We ran r²SCAN+rVV10 on polar orthorhombic (Pca21) HfO2 with Zr on 25% of the cation sites, with the dopants filling adjacent cation planes in turn, normal to the polar phase's b axis (stress-free, Hf24Zr8O64 cell, uniform polarization reversal with the polar and spacer layers swapping roles) (remark: not checked against measurements; another path to the same state is lower) and found that its barrier height for polarization switching is 95.4 meV per formula unit.
When wurtzite Al0.75Sc0.25N with 8.33% Y on the cation sublattice ((0001) film at +2% biaxial strain, one quasi-random Al32Sc12Y4N48 cell, lowest unconstrained path found for polarization reversal in 48 formula units) is calculated with HSE06 on r²SCAN+rVV10 geometries (remark: not checked against measurements), the barrier height for polarization switching is 50.6 meV per formula unit.
We ran r²SCAN+rVV10 on polar orthorhombic (Pca21) HfO2 with Ti on 6.25% of the cation sites ((111) film at -3% biaxial strain, one quasi-random Hf30Ti2O64 cell, uniform polarization reversal through the tetragonal structure) (remark: not checked against measurements) and found that its barrier height for polarization switching is 44.9 meV per formula unit, its energy difference between the reversed and initial states at fixed dopant positions is -3.5 meV per formula unit, its half of the polarisation reversal 2P_s along the c-axis is 60.5 μC cm⁻² and its out-of-plane component of the spontaneous polarization (Ps) is 36.5 μC cm⁻².
When polar o-ZrO2 with 3.12% of the cations replaced by Ba and 1.56% of the O sites left vacant as compensation ((001) film at -3% biaxial strain, one quasi-random Zr31BaO63 cell, lowest unconstrained path found for polarization reversal in 32 formula units) is calculated with GGA-PBEsol (remark: not checked against measurements; the path passes a structure below both polar states), the barrier height for polarization switching is 21.5 meV per formula unit.
When polar o-HfO2 with 3.12% of the cations replaced by Mg and 1.56% of the O sites left vacant as compensation ((111) film at +1% biaxial strain, one quasi-random Hf31MgO63 cell, uniform polarization reversal with oxygen crossing the cation planes, through Pbcm) is calculated with HSE06 on r²SCAN+rVV10 geometries (remark: not checked against measurements), the barrier height for polarization switching is 190.7 meV per formula unit.
When wurtzite GaN with Ca on 25% of the cation sites and Si on 25% of the cation sites (stress-free, one quasi-random Ga24Ca12Si12N48 cell, lowest unconstrained path found for polarization reversal in 48 formula units) is calculated with r2SCAN meta-GGA (remark: not checked against measurements), the barrier height for polarization switching is 53.9 meV per formula unit.
We ran GGA-PBEsol on wurtzite Ga0.75Sc0.25N with 12.5% In on the cation sublattice (stress-free, one quasi-random Ga30Sc12In6N48 cell, uniform polarization reversal through the layered hexagonal structure) (remark: not checked against measurements) and found that its barrier height for polarization switching is 231.5 meV per formula unit, its energy difference between the reversed and initial states at fixed dopant positions is 3.4 meV per formula unit and its half of the polarisation reversal 2P_s along the c-axis is 118.5 μC cm⁻².
We ran HSE06 on r²SCAN+rVV10 geometries on polar o-Hf0.5Zr0.5O2 with 12.5% of the cations replaced by La and 3.12% of the O sites left vacant as compensation (stress-free, one quasi-random Hf14Zr14La4O62 cell, uniform polarization reversal with oxygen crossing the cation planes, through Pbcm) (remark: not checked against measurements; includes an atom's hop to another site) and found that its barrier height for polarization switching is 193.7 meV per formula unit.
We ran HSE06 on r²SCAN+rVV10 geometries on polar orthorhombic (Pca21) HfO2 with Ce on 12.5% of the cation sites, with the dopants filling adjacent cation planes in turn, normal to the polar phase's a axis (stress-free, Hf28Ce4O64 cell, lowest unconstrained path found for polarization reversal in 32 formula units) (remark: not checked against measurements) and found that its barrier height for polarization switching is 66.3 meV per formula unit.
When Zr-doped polar orthorhombic HfO2 (Pca2₁) with Zr on 25% of cation sites (stress-free, one quasi-random Hf24Zr8O64 cell, uniform polarization reversal with the polar and spacer layers swapping roles) is calculated with GGA-PBEsol (remark: not checked against measurements; another path to the same state is lower), the barrier height for polarization switching is 93.5 meV per formula unit.
We ran GGA-PBEsol on polar o-ZrO2 with 3.12% of the cations replaced by Mg and 1.56% of the O sites left vacant as compensation ((001) film at +1% biaxial strain, one quasi-random Zr31MgO63 cell, uniform polarization reversal with the polar and spacer layers swapping roles) (remark: not checked against measurements; probably an upper bound) and found that its barrier height for polarization switching is 33.7 meV per formula unit.
When polar o-HfO2 with 3.12% of the cations replaced by Ca and 1.56% of the O sites left vacant as compensation ((001) film at -3% biaxial strain, one quasi-random Hf31CaO63 cell, uniform polarization reversal with the polar and spacer layers swapping roles) is calculated with r²SCAN+rVV10 (remark: not checked against measurements), the barrier height for polarization switching is 84.6 meV per formula unit, the energy difference between the reversed and initial states at fixed dopant positions is 26.9 meV per formula unit and the half of the polarisation reversal 2P_s along the c-axis is 58.9 μC cm⁻².
We ran r²SCAN+rVV10 on wurtzite GaN with B on 8.33% of the cation sites ((0001) film at +3% biaxial strain, one quasi-random Ga44B4N48 cell, lowest unconstrained path found for polarization reversal in 48 formula units) (remark: not checked against measurements) and found that its barrier height for polarization switching is 99.6 meV per formula unit.
When polar orthorhombic (Pca21) ZrO2 with Gd on 6.25% of the cation sites and compensating vacancies on 1.56% of the O sites ((001) film at -1% biaxial strain, one quasi-random Zr30Gd2O63 cell, lowest unconstrained path found for polarization reversal in 32 formula units) is calculated with r2SCAN meta-GGA (remark: not checked against measurements), the barrier height for polarization switching is 19.1 meV per formula unit.
When wurtzite-structure AlN (stress-free, lowest unconstrained path found for polarization reversal in 48 formula units) is calculated with DFT-LDA (remark: not checked against measurements), the barrier height for polarization switching is 96.0 meV per formula unit.
When polar orthorhombic (Pca21) Hf0.5Zr0.5O2 with La on 12.5% of the cation sites and F on 6.25% of the anion sites (stress-free, one quasi-random Hf14Zr14La4O60F4 cell, lowest unconstrained path found for polarization reversal in 32 formula units) is calculated with r²SCAN+rVV10 (remark: not checked against measurements), the barrier height for polarization switching is 39.7 meV per formula unit.
We ran HSE06 on r²SCAN+rVV10 geometries on orthorhombic Pca2_1 Hf0.5Zr0.5O2 with Gd and Ga on 3.12% and 3.12% of the cation sites and compensating V_O on 1.56% of the O sites (stress-free, one quasi-random Hf15Zr15GdGaO63 cell, lowest unconstrained path found for polarization reversal in 32 formula units) (remark: not checked against measurements) and found that its barrier height for polarization switching is 30.6 meV per formula unit.
When wurtzite AlN with 8.33% Sc on the cation sublattice ((0001) film at +2% biaxial strain, one quasi-random Al44Sc4N48 cell, uniform polarization reversal through the layered hexagonal structure) is calculated with r²SCAN+rVV10 (remark: not checked against measurements), the barrier height for polarization switching is 234.2 meV per formula unit and the energy difference between the reversed and initial states at fixed dopant positions is 0.0 meV per formula unit.
When polar orthorhombic (Pca21) HfO2 with La on 6.25% of the cation sites, Y on 6.25% of the cation sites and compensating vacancies on 3.12% of the O sites (stress-free, one quasi-random Hf28La2Y2O62 cell, uniform polarization reversal with oxygen crossing the cation planes, through Pbcm) is calculated with r2SCAN meta-GGA (remark: not checked against measurements), the barrier height for polarization switching is 173.5 meV per formula unit, the energy difference between the reversed and initial states at fixed dopant positions is -2.1 meV per formula unit and the half of the polarisation reversal 2P_s along the c-axis is 71.3 μC cm⁻².
We ran HSE06 on r²SCAN+rVV10 geometries on wurtzite Al0.67Sc0.33N with 16.7% La on the cation sublattice ((0001) film at +3% biaxial strain, one quasi-random Al24Sc16La8N48 cell, lowest unconstrained path found for polarization reversal in 48 formula units) (remark: not checked against measurements) and found that its barrier height for polarization switching is 20.1 meV per formula unit.
We ran r2SCAN meta-GGA on polar orthorhombic (Pca21) HfO2 with Lu on 6.25% of the cation sites and Ta on 6.25% of the cation sites (stress-free, one quasi-random Hf28Lu2Ta2O64 cell, lowest unconstrained path found for polarization reversal in 32 formula units) (remark: not checked against measurements) and found that its barrier height for polarization switching is 64.1 meV per formula unit.
When O-deficient orthorhombic Pca2_1 ZrO2 with uncompensated vacancies on 1.56% of the O sites (stress-free, Zr32O63 cell, uniform polarization reversal with oxygen crossing the cation planes, through Pbcm) is calculated with HSE06 on r²SCAN+rVV10 geometries (remark: not checked against measurements), the barrier height for polarization switching is 155.8 meV per formula unit.
When polar o-ZrO2 with 6.25% of the cations replaced by Y and 1.56% of the O sites left vacant as compensation ((001) film at +2% biaxial strain, one quasi-random Zr30Y2O63 cell, uniform polarization reversal with oxygen crossing the cation planes, through Pbcm) is calculated with r2SCAN meta-GGA (remark: not checked against measurements), the barrier height for polarization switching is 157.6 meV per formula unit, the energy difference between the reversed and initial states at fixed dopant positions is 3.3 meV per formula unit and the half of the polarisation reversal 2P_s along the c-axis is 71.5 μC cm⁻².
We ran r²SCAN+rVV10 on polar o-Hf0.5Zr0.5O2 with 18.8% of the cations replaced by Fe and 4.69% of the O sites left vacant as compensation (stress-free, one quasi-random Hf13Zr13Fe6O61 cell, uniform polarization reversal through the tetragonal structure) (remark: not checked against measurements; an electronic state is unsure; the tetragonal structure is no minimum here, so the path may pass by others) and found that its barrier height for polarization switching is 39.2 meV per formula unit, its energy difference between the reversed and initial states at fixed dopant positions is 15.6 meV per formula unit and its half of the polarisation reversal 2P_s along the c-axis is 43.5 μC cm⁻².